When ScBN2 (P3m1) (on the lattice of AlBN2) is calculated with vdW-DF-cx, the theoretical min. direct gap is 2.001 eV.